DFT results

Task: estimate the PBEsol result for NaHSe in P21/m.
Answer: ρ_calc 3.033 g/cm³, mean nearest-neighbor separation 1.879 Å, lattice constant c 6.089 Å and average Na-site bond length (10 nearest neighbors) 2.976 Å

Task: estimate the r2SCAN+SOC result for Pb3Sn3S4Se2 in P3m1 (remark: doubtful: the cells may differ in a second way, such as a distortion that only some of them made, so their differences needn't come from the stated change).
Answer: volume per atom 26.7 A^3/atom

Q: What does PET-OMAD-S (machine-learned potential) give for Al3GaS4Te2 in No. 8?
A: The volume per atom is 25.1 A^3/atom.

Q: What does HSE06+D3(BJ) give for 1T-SiTe2 (-1.2% strain applied along the [1-100] axis)?
A: The calculated band gap is 0.00 eV.

Q: What does HSE06+D3 give for H5NCl2 in No. 44?
A: The longest N–neighbour distance in the first coordination sphere is 1.032 Å.

Q: What does PBEsol+DMFT give for YNiCu in No. 51 ((100) in-plane biaxial strain of -1%)?
A: The largest persistent d-electron local moment in the paramagnet is 0.063 Bohr magnetons, the max. d-shell μ_inst is 0.986 Bohr magnetons and the m*/m_band is 1.137.

Q: What does rev-vdW-DF2 give for BaIn2O4 in R-3m?
A: The bulk modulus B is 90 GPa.

Task: estimate the optB88-vdW result for RuIr2Si2 in No. 164.
Answer: volume per atom 14.6 A^3/atom